Q: What does PET-MAD-S 1.6+D3(BJ) (machine-learned potential) give for a 2D sheet of rhombohedral Sb2Se2Te in R3m (2L)?
A: The cleaving energy is 0.4 J/m2.

Q: What does PET-OMat-S (machine-learned potential) give for the (110) surface of Fe2CoNi in P4/mmm (6.0 Å film)?
A: The surface energy σ is 2.1 J/m2.

Task: estimate the PBE result for the (10-10) surface of wurtzite GaSb in P63mc (7.6 Å film).
Answer: mean NN distance 2.649 angstrom, separation of the film's two opposite outermost atomic planes 5.671 angstrom and minimum atomic pair distance r_min 2.614 angstrom

Task: estimate the HSE06@PBE result for the monoclinic TaNbO5 (010) surface in P21/m (3.9 Å thin film).
Answer: electron affinity 3.3 eV